DFT results

[r2SCAN50] Cu6SnWSe4S4 in Imm2: atomic volume = 22 A^3/atom
[SevenNet-0 (machine-learned potential)] Ag1 Pd1 Pt1 Sb1 in F-43m: atomic volume = 18 A^3/atom
[r2SCAN+rVV10] Cu1 Ni3 Rh2 in Cmmm: atomic volume = 12 A^3/atom
[mBEEF] ordered Ga0.75Al0.25As0.25Sb0.75 in P3m1: atomic volume = 27 A^3/atom
[DFT-PBEsol] Li1 Na1 O4 Te1 in I-4: atomic volume = 16 A^3/atom
[DFT-r2SCAN] F6 Fe1 K1 in R-3m: atomic volume = 14 A^3/atom
[r2SCAN+D4] Rb2LaBiTe4 in P2/m: atomic volume = 40 A^3/atom
[DFT-HSE06] Ge1 In1 Pt6 in P4/mmm: atomic volume = 16 A^3/atom